DFT results

- Cu$_{2}$PdHf$_{2}$ (space group P4/mbm), Ag dopant on a Pd site, 1 in 6: DFT-HSE06 energy of substitution 1.27 eV
- BaZnGa (space group P63/mmc), Cs substituting for Ba, 1 in 8: r²SCAN+D4 energy of substitution 1.81 eV